{"compound": "reaction Rh(acac)(cod)* → Rh(acac)* + cod* on Rh(111) precovered with 5.7 CO per nm²", "system": "1.57 nm² cell, acac: acetylacetonate, cod: 1,5-cyclooctadiene", "method": "harmonic transition-state theory on optB88-vdW//rev-vdW-DF2", "remark": "the same calculation in rev-vdW-DF2 missed its lab check on clean surfaces' barriers; only an estimate, as no saddle converged; may be too fast, as any rise to the separated fragments isn't counted", "log10(k_f/s⁻¹) at 200 °C": -11.7, "log10(k_f/s⁻¹) at 300 °C": -7.2, "log10(k_f/s⁻¹) at 400 °C": -3.9, "decadic logarithm of the reactive sticking coefficient at 300 °C in the absence of blocking by the layer": -0.3}